{"compound": "amorphous HfO2 with 6.7 F per nm²", "system": "HfCl4 adsorbed on a full inhibitor layer of aniline (bound by aniline → aniline*; 3.3 per nm²), less one molecule per cell,, 1.19 nm² cell", "method": "transition-state theory on rev-vdW-DF2//r2SCAN+rVV10", "remark": "not checked against measurements; it binds more strongly between the inhibitors; one patch of a glass that a learned potential made; the slab has a lower form; with estimated vibrations", "E_a(molecular desorption, 250 °C) in the Arrhenius rate law [eV]": 0.95, "base-10 logarithm of the rate constant for desorption of the intact molecule in s⁻¹ at 150 °C": 6.6, "base-10 logarithm of the rate constant for desorption of the intact molecule in s⁻¹ at 250 °C": 8.7, "base-10 logarithm of the rate constant for desorption of the intact molecule in s⁻¹ at 350 °C": 10.2}
{"compound": "Ru(0001), with a quarter layer of O in hcp hollows (2×2)", "system": "bis(ethylcyclopentadienyl)ruthenium adsorbed on a full inhibitor layer of aniline (bound by aniline → C6H6N* + ½ H2; 4.0 per nm²), 1.76 nm² cell", "method": "transition-state theory on r2SCAN+rVV10", "remark": "not checked against measurements; with estimated vibrations", "E_a(molecular desorption, 250 °C) in the Arrhenius rate law [eV]": 0.60, "log10(ν_des / s⁻¹) for desorption of the intact molecule at 250 °C": 18.2, "base-10 logarithm of the rate constant for desorption of the intact molecule in s⁻¹ at 150 °C": 11.1, "base-10 logarithm of the rate constant for desorption of the intact molecule in s⁻¹ at 250 °C": 12.5}
{"compound": "amorphous Al2O3 with 7.2 OH per nm²", "system": "bis(acetylacetonato)dioxomolybdenum adsorbed on a full inhibitor layer of acetic acid (bound by AcOH + OH* → C2H3O2* + H2O; 5.4 per nm²), less one molecule per cell,, 1.11 nm² cell", "method": "transition-state theory on ωB97M-V//r2SCAN+rVV10", "remark": "not checked against measurements; one patch of a glass that a learned potential made; the reference layer relaxed to a lower form; the slab has a lower form; with estimated vibrations", "E_a(molecular desorption, 250 °C) in the Arrhenius rate law [eV]": 1.25, "base-10 logarithm of the rate constant for desorption of the intact molecule in s⁻¹ at 150 °C": 3.6, "base-10 logarithm of the rate constant for desorption of the intact molecule in s⁻¹ at 250 °C": 6.5, "base-10 logarithm of the rate constant for desorption of the intact molecule in s⁻¹ at 350 °C": 8.4}
{"compound": "clean (110) facet of W", "system": "MoO2Cl2 adsorbed on a full inhibitor layer of ethanol (bound by EtOH → C2H5O* + ½ H2; 6.7 per nm²), less one molecule per cell,, in-plane cell area 1.48 nm²", "method": "transition-state theory on optB88-vdW//r2SCAN+rVV10", "remark": "not checked against measurements; it binds more strongly between the inhibitors; the adsorbed precursor is ionized, so this holds only at about one per cell; the reference layer relaxed to a lower form; with estimated vibrations", "E_a(molecular desorption, 400 °C) in the Arrhenius rate law [eV]": 0.71, "base-10 logarithm of the rate constant for desorption of the intact molecule in s⁻¹ at 250 °C": 9.5, "base-10 logarithm of the rate constant for desorption of the intact molecule in s⁻¹ at 400 °C": 11.1, "base-10 logarithm of the rate constant for desorption of the intact molecule in s⁻¹ at 550 °C": 12.0}
{"compound": "pristine TiN(100)", "system": "bis(acetylacetonato)dioxomolybdenum adsorbed, in-plane cell area 1.78 nm²", "method": "transition-state theory on rev-vdW-DF2//r2SCAN+rVV10", "remark": "not checked against measurements; crowded by its periodic images; the adsorbed molecule has a nearly broken bond", "E_a(molecular desorption, 250 °C) in the Arrhenius rate law [eV]": 4.60, "base-10 logarithm of the rate constant for desorption of the intact molecule in s⁻¹ at 150 °C": -33.0, "base-10 logarithm of the rate constant for desorption of the intact molecule in s⁻¹ at 250 °C": -22.5, "base-10 logarithm of the rate constant for desorption of the intact molecule in s⁻¹ at 350 °C": -15.4, "base-10 logarithm of the rate constant for desorption of the intact molecule in s⁻¹ at 450 °C": -10.3}
{"compound": "a-Si3N4 with 4.3 F/nm² and 4.3 NH/nm²", "system": "bis(ethylcyclopentadienyl)ruthenium adsorbed, in-plane cell area 1.16 nm²", "method": "transition-state theory on ωB97M-V//r2SCAN+rVV10", "remark": "not checked against measurements; crowded by its periodic images; one patch of a glass that a learned potential made; the slab has a lower form", "E_a(molecular desorption, 250 °C) in the Arrhenius rate law [eV]": 0.87, "base-10 logarithm of the rate constant for desorption of the intact molecule in s⁻¹ at 150 °C": 6.9, "base-10 logarithm of the rate constant for desorption of the intact molecule in s⁻¹ at 250 °C": 8.9, "base-10 logarithm of the rate constant for desorption of the intact molecule in s⁻¹ at 350 °C": 10.2, "base-10 logarithm of the rate constant for desorption of the intact molecule in s⁻¹ at 450 °C": 11.2}
{"compound": "dehydrated amorphous SiO2 with 1.4 free OH groups per nm² and strained, exposed Si atoms", "system": "bis(ethylcyclopentadienyl)ruthenium adsorbed on a full inhibitor layer of aniline (bound by aniline → C6H6N* + H*; 1.4 per nm²), in-plane cell area 1.45 nm²", "method": "transition-state theory on rev-vdW-DF2//r2SCAN+rVV10", "remark": "not checked against measurements; one patch of a glass that a learned potential made; the slab has a lower form; with estimated vibrations", "E_a(molecular desorption, 250 °C) in the Arrhenius rate law [eV]": 0.74, "base-10 logarithm of the rate constant for desorption of the intact molecule in s⁻¹ at 150 °C": 9.4, "base-10 logarithm of the rate constant for desorption of the intact molecule in s⁻¹ at 250 °C": 11.1, "base-10 logarithm of the rate constant for desorption of the intact molecule in s⁻¹ at 350 °C": 12.2}
{"compound": "clean (0001) facet of Co", "system": "dichlorobis(cyclopentadienyl)hafnium adsorbed, in-plane cell area 0.84 nm²", "method": "transition-state theory on r2SCAN+rVV10", "remark": "crowded by its periodic images; the adsorbed molecule has a nearly broken bond", "E_a(molecular desorption, 250 °C) in the Arrhenius rate law [eV]": 1.80, "log10(ν_des / s⁻¹) for desorption of the intact molecule at 250 °C": 18.1, "base-10 logarithm of the rate constant for desorption of the intact molecule in s⁻¹ at 150 °C": -3.3, "base-10 logarithm of the rate constant for desorption of the intact molecule in s⁻¹ at 250 °C": 0.8, "base-10 logarithm of the rate constant for desorption of the intact molecule in s⁻¹ at 350 °C": 3.5, "base-10 logarithm of the rate constant for desorption of the intact molecule in s⁻¹ at 450 °C": 5.5}
{"compound": "clean (110) facet of Mo", "system": "bis(cyclopentadienyl)dimethylhafnium adsorbed, in-plane cell area 1.12 nm²", "method": "transition-state theory on optB88-vdW//r2SCAN+rVV10", "remark": "not checked against measurements; the adsorbed molecule has a nearly broken bond", "E_a(molecular desorption, 250 °C) in the Arrhenius rate law [eV]": 1.75, "base-10 logarithm of the rate constant for desorption of the intact molecule in s⁻¹ at 150 °C": -1.1, "base-10 logarithm of the rate constant for desorption of the intact molecule in s⁻¹ at 250 °C": 2.9, "base-10 logarithm of the rate constant for desorption of the intact molecule in s⁻¹ at 350 °C": 5.6, "base-10 logarithm of the rate constant for desorption of the intact molecule in s⁻¹ at 450 °C": 7.5}
{"compound": "bare β-Mo2N(001)", "system": "MoO2Cl2 adsorbed, 1.44 nm² cell", "method": "transition-state theory on r2SCAN+rVV10", "remark": "not checked against measurements; r2SCAN+rVV10's magnetism here may be an artefact; the slab has a lower form", "E_a(molecular desorption, 250 °C) in the Arrhenius rate law [eV]": 5.69, "log10(ν_des / s⁻¹) for desorption of the intact molecule at 250 °C": 19.3, "base-10 logarithm of the rate constant for desorption of the intact molecule in s⁻¹ at 150 °C": -48.5, "base-10 logarithm of the rate constant for desorption of the intact molecule in s⁻¹ at 250 °C": -35.5, "base-10 logarithm of the rate constant for desorption of the intact molecule in s⁻¹ at 350 °C": -26.8, "base-10 logarithm of the rate constant for desorption of the intact molecule in s⁻¹ at 450 °C": -20.4}
{"compound": "amorphous MoO3 with an OH density of 4.1 nm⁻², as a model of native Mo oxide", "system": "bis(ethylcyclopentadienyl)ruthenium adsorbed on a full inhibitor layer of acetic acid (bound by AcOH + OH* → C2H3O2* + H2O; 4.1 per nm²), less one molecule per cell,, in-plane cell area 1.46 nm²", "method": "transition-state theory on r2SCAN+rVV10", "remark": "not checked against measurements; a structure isn't fully relaxed; one patch of a glass that a learned potential made; the reference layer relaxed to a lower form; with estimated vibrations", "E_a(molecular desorption, 250 °C) in the Arrhenius rate law [eV]": 0.65, "log10(ν_des / s⁻¹) for desorption of the intact molecule at 250 °C": 18.2, "base-10 logarithm of the rate constant for desorption of the intact molecule in s⁻¹ at 150 °C": 10.5, "base-10 logarithm of the rate constant for desorption of the intact molecule in s⁻¹ at 250 °C": 12.0, "base-10 logarithm of the rate constant for desorption of the intact molecule in s⁻¹ at 350 °C": 13.0}
{"compound": "OH-terminated wz-CoO(0001), 5.7 bridge-bonded OH per nm², a model for cobalt's native oxide", "system": "H2O adsorbed on a full inhibitor layer of butylphosphonic acid (bound by BuPO3H2 → PC4H10O3* + H*; 2.8 per nm²), in-plane cell area 1.40 nm²", "method": "transition-state theory on optB88-vdW//r2SCAN+rVV10", "remark": "r2SCAN+rVV10 missed its lab check on layers' densities and losses; includes a rearrangement of the surface; this method nearly closes the oxide's gap", "E_a(molecular desorption, 250 °C) in the Arrhenius rate law [eV]": 0.48, "base-10 logarithm of the rate constant for desorption of the intact molecule in s⁻¹ at 150 °C": 10.9, "base-10 logarithm of the rate constant for desorption of the intact molecule in s⁻¹ at 250 °C": 12.0, "base-10 logarithm of the rate constant for desorption of the intact molecule in s⁻¹ at 350 °C": 12.7}
{"compound": "clean (110) facet of Ta", "system": "tetrakis(dimethylamido)hafnium adsorbed, in-plane cell area 1.23 nm²", "method": "transition-state theory on rev-vdW-DF2//r2SCAN+rVV10", "remark": "this method missed its lab check on desorption", "E_a(molecular desorption, 250 °C) in the Arrhenius rate law [eV]": 2.82, "base-10 logarithm of the rate constant for desorption of the intact molecule in s⁻¹ at 150 °C": -11.1, "base-10 logarithm of the rate constant for desorption of the intact molecule in s⁻¹ at 250 °C": -4.7, "base-10 logarithm of the rate constant for desorption of the intact molecule in s⁻¹ at 350 °C": -0.3, "base-10 logarithm of the rate constant for desorption of the intact molecule in s⁻¹ at 450 °C": 2.8}
{"compound": "OH/H2O-terminated GaN(0001), with OH on 3/4 and H2O on 1/4 of the topmost Ga atoms", "system": "tricarbonyl(trimethylenemethane)ruthenium adsorbed, in-plane cell area 1.05 nm²", "method": "transition-state theory on ωB97M-V//r2SCAN+rVV10", "remark": "not checked against measurements; the polar slab has an unscreened field; the slab has a lower form", "E_a(molecular desorption, 250 °C) in the Arrhenius rate law [eV]": 0.41, "base-10 logarithm of the rate constant for desorption of the intact molecule in s⁻¹ at 150 °C": 12.0, "base-10 logarithm of the rate constant for desorption of the intact molecule in s⁻¹ at 250 °C": 13.0}